Relaxed structures from a DFT study of S on Si's site next to Te on Si's site in Si (Fd-3m)

They can include metastable forms, forms that only their symmetry keeps from distorting, and reference structures, such as a clean host or a free molecule. Many lattices were held, and may come from another functional. Learned potentials proposed many of the starting structures, and made any amorphous part.

A supercell with the defect (1 S, 62 Si and 1 Te atoms, charge +2), relaxed in r2SCAN:
64
Lattice="10.8884 0 0 0 0 10.8885 0 -10.8885 0" pbc="T T T"
Si 0.717 -4.819 0.615
Si 3.467 -2.059 0.615
Si 0.652 -10.24 0.7
Si 6.12 -10.21 0.676
Si 3.409 -7.502 0.676
Si 8.849 -7.477 0.672
Si 6.137 -4.773 0.676
Si 8.872 -2.019 0.71
Si 4.75 -8.868 2.037
Si 10.221 -8.822 2.032
Si 2.058 -6.14 2.026
Si 7.502 -6.116 2.035
Si 10.23 -3.511 1.951
Si 4.791 -3.405 2.025
Si 2.126 -0.706 1.957
Si 7.471 -0.676 2.045
S 1.133 -2.523 2.952
Si 8.702 -10.042 3.339
Si 3.383 -10.239 3.432
Si 0.684 -7.475 3.398
Si 6.114 -7.484 3.395
Si 3.468 -4.819 3.367
Si 8.867 -4.76 3.431
Si 6.121 -2.041 3.403
Si 2.134 -3.511 4.742
Si 2.048 -8.823 4.75
Si 7.427 -8.792 4.812
Si 4.79 -6.141 4.762
Si 10.204 -6.143 4.768
Si 7.469 -3.406 4.756
Si 4.77 -0.684 4.765
Te 10.205 -0.649 4.765
Si 6.093 -10.202 6.141
Si 3.408 -7.476 6.121
Si 8.824 -7.457 6.148
Si 0.652 -4.758 6.104
Si 6.112 -4.763 6.128
Si 3.374 -2.018 6.099
Si 0.743 -10.043 6.27
Si 8.707 -2.112 6.263
Si 4.748 -8.833 7.495
Si 10.159 -8.792 7.545
Si 2.047 -6.114 7.469
Si 7.467 -6.102 7.503
Si 4.744 -3.399 7.469
Si 10.213 -3.407 7.503
Si 2.037 -0.677 7.5
Si 7.434 -0.648 7.537
Si 3.408 -4.772 8.835
Si 0.678 -2.042 8.85
Si 3.407 -10.212 8.851
Si 8.83 -10.203 8.878
Si 0.69 -7.486 8.858
Si 6.118 -7.484 8.852
Si 8.843 -4.767 8.859
Si 6.118 -2.06 8.857
Si 2.049 -8.869 10.223
Si 7.475 -8.833 10.221
Si 4.765 -6.126 10.207
Si 10.211 -6.141 10.182
Si 2.057 -3.404 10.18
Si 7.505 -3.402 10.229
Si 4.791 -0.673 10.181
Si 10.205 -0.685 10.202

A supercell with the defect (1 S, 62 Si and 1 Te atoms, charge +2), relaxed in HSE06:
64
Lattice="10.8884 0 0 0 0 10.8885 0 -10.8885 0" pbc="T T T"
Si 0.717 -4.819 0.616
Si 3.465 -2.062 0.617
Si 0.652 -10.241 0.7
Si 6.12 -10.211 0.677
Si 3.409 -7.503 0.676
Si 8.849 -7.477 0.673
Si 6.137 -4.774 0.676
Si 8.873 -2.019 0.708
Si 4.75 -8.868 2.037
Si 10.221 -8.823 2.032
Si 2.057 -6.14 2.026
Si 7.503 -6.115 2.036
Si 10.233 -3.509 1.952
Si 4.791 -3.405 2.025
Si 2.125 -0.709 1.958
Si 7.472 -0.677 2.044
S 1.129 -2.519 2.955
Si 8.702 -10.044 3.341
Si 3.383 -10.24 3.432
Si 0.684 -7.475 3.398
Si 6.114 -7.484 3.394
Si 3.467 -4.819 3.366
Si 8.867 -4.76 3.431
Si 6.121 -2.041 3.403
Si 2.048 -8.823 4.75
Si 2.133 -3.509 4.74
Si 7.426 -8.791 4.813
Si 4.79 -6.14 4.762
Si 10.204 -6.143 4.767
Si 7.47 -3.405 4.755
Si 4.772 -0.684 4.765
Te 10.2 -0.642 4.77
Si 6.093 -10.202 6.142
Si 3.408 -7.476 6.121
Si 8.824 -7.457 6.147
Si 0.652 -4.759 6.104
Si 6.113 -4.763 6.128
Si 3.376 -2.018 6.099
Si 0.741 -10.045 6.27
Si 8.709 -2.108 6.262
Si 4.748 -8.833 7.495
Si 10.158 -8.791 7.546
Si 2.047 -6.115 7.469
Si 7.468 -6.102 7.502
Si 4.744 -3.399 7.469
Si 10.215 -3.406 7.501
Si 2.038 -0.678 7.499
Si 7.434 -0.647 7.538
Si 3.408 -4.773 8.835
Si 0.679 -2.043 8.85
Si 3.407 -10.213 8.851
Si 8.83 -10.203 8.879
Si 0.691 -7.486 8.858
Si 6.118 -7.485 8.852
Si 8.844 -4.766 8.858
Si 6.117 -2.06 8.857
Si 2.048 -8.869 10.223
Si 7.475 -8.833 10.221
Si 4.765 -6.127 10.207
Si 10.212 -6.141 10.182
Si 2.058 -3.405 10.18
Si 7.505 -3.402 10.229
Si 4.79 -0.675 10.183
Si 10.206 -0.685 10.2

A supercell with the defect (1 S, 62 Si and 1 Te atoms, charge +2), relaxed in PBEsol:
64
Lattice="10.8884 0 0 0 0 10.8885 0 -10.8885 0" pbc="T T T"
Si 0.714 -4.812 0.616
Si 3.467 -2.051 0.615
Si 0.645 -10.239 0.703
Si 6.118 -10.208 0.676
Si 3.404 -7.498 0.682
Si 8.85 -7.472 0.67
Si 6.132 -4.771 0.678
Si 8.864 -2.013 0.715
Si 4.745 -8.871 2.037
Si 10.218 -8.819 2.032
Si 2.054 -6.129 2.029
Si 7.5 -6.115 2.034
Si 10.211 -3.512 1.953
Si 4.787 -3.399 2.025
Si 2.119 -0.699 1.964
Si 7.468 -0.668 2.05
S 1.179 -2.578 2.904
Si 8.709 -10.044 3.346
Si 3.381 -10.239 3.439
Si 0.685 -7.472 3.395
Si 6.12 -7.494 3.391
Si 3.469 -4.813 3.37
Si 8.86 -4.764 3.437
Si 6.121 -2.041 3.404
Te 10.255 -0.682 4.717
Si 2.048 -8.818 4.751
Si 7.429 -8.796 4.823
Si 4.797 -6.142 4.759
Si 10.202 -6.149 4.77
Si 2.133 -3.512 4.76
Si 7.467 -3.403 4.758
Si 4.77 -0.687 4.768
Si 6.087 -10.202 6.144
Si 3.409 -7.471 6.12
Si 0.646 -4.763 6.111
Si 6.108 -4.759 6.13
Si 3.368 -2.012 6.108
Si 8.818 -7.451 6.155
Si 8.723 -2.102 6.247
Si 0.735 -10.043 6.262
Si 4.744 -8.829 7.496
Si 10.149 -8.796 7.545
Si 2.048 -6.115 7.472
Si 7.462 -6.094 7.508
Si 4.737 -3.399 7.471
Si 10.211 -3.405 7.502
Si 2.03 -0.668 7.503
Si 7.442 -0.644 7.529
Si 3.405 -4.771 8.84
Si 6.127 -2.066 8.849
Si 0.677 -2.042 8.849
Si 3.408 -10.211 8.852
Si 8.827 -10.204 8.884
Si 0.696 -7.497 8.854
Si 6.116 -7.483 8.853
Si 8.844 -4.764 8.862
Si 2.051 -8.873 10.229
Si 7.474 -8.829 10.224
Si 4.762 -6.126 10.21
Si 10.217 -6.144 10.175
Si 2.057 -3.398 10.184
Si 7.506 -3.403 10.234
Si 4.8 -0.674 10.173
Si 10.204 -0.688 10.202

A supercell with the defect (1 S, 62 Si and 1 Te atoms, charge +2), relaxed in RPBE:
64
Lattice="10.8884 0 0 0 0 10.8885 0 -10.8885 0" pbc="T T T"
Si 0.716 -4.816 0.614
Si 3.468 -2.056 0.615
Si 0.648 -10.238 0.7
Si 6.119 -10.209 0.677
Si 3.407 -7.501 0.679
Si 8.851 -7.473 0.671
Si 6.135 -4.772 0.677
Si 8.867 -2.017 0.711
Si 10.214 -3.517 1.949
Si 4.747 -8.869 2.038
Si 10.22 -8.819 2.032
Si 2.056 -6.136 2.028
Si 7.502 -6.116 2.035
Si 4.79 -3.402 2.025
Si 2.125 -0.698 1.957
Si 7.469 -0.673 2.047
S 1.154 -2.55 2.93
Si 8.705 -10.042 3.341
Si 3.381 -10.237 3.436
Si 0.684 -7.472 3.397
Si 6.118 -7.489 3.391
Si 3.47 -4.817 3.367
Si 8.86 -4.763 3.436
Si 6.12 -2.04 3.404
Te 10.238 -0.669 4.734
Si 2.047 -8.819 4.751
Si 7.427 -8.795 4.818
Si 4.795 -6.142 4.76
Si 10.202 -6.146 4.77
Si 2.136 -3.517 4.757
Si 7.467 -3.404 4.757
Si 4.768 -0.686 4.767
Si 6.089 -10.202 6.142
Si 3.41 -7.473 6.12
Si 0.648 -4.763 6.111
Si 6.11 -4.761 6.129
Si 3.371 -2.016 6.105
Si 8.82 -7.454 6.151
Si 0.739 -10.041 6.268
Si 8.717 -2.106 6.254
Si 4.746 -8.83 7.496
Si 10.152 -8.793 7.547
Si 2.048 -6.116 7.471
Si 7.464 -6.098 7.506
Si 4.741 -3.398 7.47
Si 10.213 -3.406 7.504
Si 2.034 -0.673 7.502
Si 7.439 -0.644 7.531
Si 3.407 -4.772 8.838
Si 0.678 -2.041 8.85
Si 3.408 -10.212 8.851
Si 8.827 -10.203 8.882
Si 0.695 -7.493 8.856
Si 6.116 -7.483 8.853
Si 8.844 -4.765 8.86
Si 6.124 -2.063 8.851
Si 2.05 -8.872 10.226
Si 7.474 -8.83 10.224
Si 4.763 -6.126 10.209
Si 10.214 -6.143 10.177
Si 2.057 -3.401 10.182
Si 7.504 -3.402 10.231
Si 4.796 -0.673 10.177
Si 10.204 -0.687 10.202
